Computed values

Formula  System  Method  Remark  Result
amorphous SiO2 with 4.1 OH per nm²  reaction O-H* + RuO4 → O-RuO3(OH)* at a full inhibitor layer of 1,3-dimethylimidazol-2-ylidene (bound by IMe + H* → C5H9N2*; 0.7 per nm²), 1.45 nm² cell, gas at 10 Pa  transition-state theory on HSE06-D3(BJ)//r2SCAN+rVV10  not checked against measurements; one patch of a glass that a learned potential made; the slab has a lower form; with estimated vibrations  log10 of the forward rate constant from the adsorbed state (s⁻¹) at 250 °C -1.9
amorphous InGaZnO4  O atom (bonded to 4 In; 3.59 Å from the defect) at an O vacancy (charge 0; the missing O was bonded to 1 In and 2 Zn; nearest metals Zn at 1.9 Å, In at 1.9 Å, Zn at 2.3 Å, Ga at 2.8 Å and Ga at 3.0 Å)  HSE06 on r2SCAN geometries  such values missed their lab check; a learned potential made the glass  ¹⁷O quadrupolar coupling constant C_Q 3.53 MHz